DFT results

structural model 3 of SiO<sub>2</sub> on (001)-oriented Si, Si atom (bonded to 4 Si at 2.39 to 2.56 Å; 1.9 Å from the defect's centre; 3.5 Å into the Si from the interface) at a Si vacancy with added H (charge +1; 3.1 Å into the Si from the interface) in a stack / PBEsol ΔSCF on HSE06 geometries (remark: atoms' shifts narrowly missed their lab check; one small model of the interface; atoms move off their sites; the frozen core made Si's shifts 12% too large in test molecules) / Si 2p BE shift (zero at the mean line inside defect-free Si) 0.30 eV / initial-state contribution to the Si 2p core-level shift relative to the mean line position inside the defect-free Si 0.59 eV / Si 2p final-state shift, referenced to the mean peak position in the interior of the pristine Si -0.29 eV
Si<sub>4</sub>O<sub>5</sub>N<sub>2</sub> film on the Si(001) substrate, Si atom (bonded to 4 O at 1.62 to 1.63 Å; 1.8 Å from the defect's centre; 4.2 Å into the amorphous Si4O5N2 from the interface) at an N vacancy (charge 0; spin moment 1 μB; 3.0 Å into the amorphous Si4O5N2 from the interface) in a stack / PBEsol ΔSCF on HSE06 geometries (remark: atoms' shifts narrowly missed their lab check; one small model of the interface; the mean of any spin-split line; atoms move off their sites; the frozen core made Si's shifts 12% too large in test molecules; includes this model's interface dipole) / Si 2p BE shift (zero at the mean line inside defect-free Si) 3.29 eV
HfO<sub>2</sub> on (001) Si with a nitrided SiO<sub>2</sub> IL, Si atom (bonded to 1 F at 1.60 Å, 1 O at 1.64 Å and 2 Si at 2.35 Å; bonded to the added F; 0.5 Å into the Si from the Si/SiO2 interface at the channel's lower face) at a Si dangling bond (backed by two Si and one O) with added F (charge 0; 0.2 Å into the amorphous SiO2 from the Si/SiO2 interface at the channel's lower face) in a stack / PBEsol ΔSCF on HSE06 geometries (remark: atoms' shifts narrowly missed their lab check; one small model of the interface; the frozen core made Si's shifts 12% too large in test molecules) / Si 2p BE shift vs. the same atom without the defect 0.77 eV / Si 2p initial-state shift referenced to the same atom without the defect 0.63 eV / core-hole screening contribution to the Si 2p shift with respect to the same atom in the absence of the defect 0.14 eV
4H-SiC slab with SiO<sub>2</sub>-covered polar surfaces, Si atom (bonded to 3 C at 1.84 to 1.85 Å; 2.2 Å from the defect's centre; 1.2 Å into the 4H-SiC from the interface at the Si face (0001) of 4H-SiC) at an O vacancy with added F (charge 0; spin moment 1 μB; 1.0 Å into the amorphous SiO2 from the interface at the Si face (0001) of 4H-SiC) in a stack / r2SCAN ΔSCF on HSE06 geometries (remark: atoms' shifts narrowly missed their lab check; one small model of the interface; the mean of any spin-split line; the frozen core made Si's shifts 12% too large in test molecules) / Si 2p CLS vs. the mean BE inside defect-free 4H-SiC -0.09 eV
pseudomorphic Si0.5Ge0.5 on Si(001), Si atom (bonded to 2 Si at 2.33 Å and 2 Ge at 2.38 to 2.39 Å; 2.7 Å from the defect's centre; 7.8 Å into the Si0.5Ge0.5 from the interface) at interstitial H (charge -1; 7.5 Å into the Si0.5Ge0.5 from the interface) in a stack / HSE06 ΔSCF (remark: atoms' shifts narrowly missed their lab check; one small model of the interface; the frozen core made Si's shifts 12% too large in test molecules) / Si 2p BE shift vs. the same atom without the defect -0.44 eV
Si<sub>0.75</sub>Ge<sub>0.25</sub>(001) channel strained to Si with HfO<sub>2</sub>/SiO<sub>2</sub> as gate dielectric, Si atom (bonded to 1 H at 1.48 Å, 2 Si at 2.35 Å and 1 Ge at 2.39 Å; bonded to the added H; 1.6 Å into the Si0.75Ge0.25 from the Si0.75Ge0.25/SiO2 interface at the channel's upper face) at a Si vacancy with added 2 H (charge -1; spin moment 1 μB; 2.5 Å into the Si0.75Ge0.25 from the Si0.75Ge0.25/SiO2 interface at the channel's upper face) in a stack / r2SCAN ΔSCF on HSE06 geometries (remark: atoms' shifts narrowly missed their lab check; one small model of the interface; the alloy is an ordered stand-in; the mean of any spin-split line; the frozen core made Si's shifts 12% too large in test molecules) / Si 2p BE shift vs. the same atom without the defect -0.36 eV